Simulation summary

compound & system & theory & remark & C_Q (e²qQ/h) of ⁷¹Ga [MHz] \\
\hline
amorphous phase of In-Ga-Zn-O with 2:3:1 cation stoichiometry & Ga atom (bonded to 5 O; to 6 O without the defect; 2.20 Å from the defect) at an O vacancy (charge 0; the missing O was bonded to 2 In and 2 Ga; nearest metals Ga at 1.6 Å, In at 2.0 Å, In at 2.2 Å, Ga at 2.2 Å and Zn at 3.5 Å) & HSE06 on r²SCAN geometries & such values missed their lab check; a learned potential made the glass & 18.3 \\